Simulation summary

[r2SCAN+rVV10//rev-vdW-DF2] the reaction Rh(acac)(cod)* + O* → Rh(cyclo[CH2CH2CHCHCH2CHCHCH])(acac)* + OH* on Rh(211), acac: acetylacetonate, cod: 1,5-cyclooctadiene (remark: the same calculation in rev-vdW-DF2 missed its lab check; the barrier may be far too high, as the path may not begin at the reactant's lowest pose; the slab's lower magnetic state isn't used): activation barrier from the separately adsorbed reactants = 1.67 eV
[HSE06] zinc-blende BP, tungsten replacing boron (W_B), electrically neutral, paramagnetic with 1 unpaired e⁻ (remark: rough, as its electronic state depends on the k-points): distance from W to P (the 4 nearest P) = 2.23 Å